Computed values

TeO2 (tellurium(IV) oxide) (space group C2/c)
functional: HSE06+D3
length of lattice vector a: 7.207 Å
unit-cell parameter b: 5.200 Å
c lattice constant: 5.243 Å
density ρ: 5.504 g/cm³
mean distance to the closest neighbouring atom: 1.905 Å
β (conventional cell): 101.4 deg
lab value: TeO2 (tetragonal 422, P41212): density = 5990 kg/m³